DFT results

Crystal	Symmetry	Theory	Result
Sc₆Se₅	C2/m	r2SCAN+rVV10	magnetization M 0.00 μ_B/atom
Hf₃Sn	P6₃/mmc	r2SCAN+rVV10	theoretical density 12.80 g/cm³; energy relative to competing phases 31 meV per atom; atomisation energy per atom 6.16 eV atom⁻¹; D(EF) 0.67 per eV per atom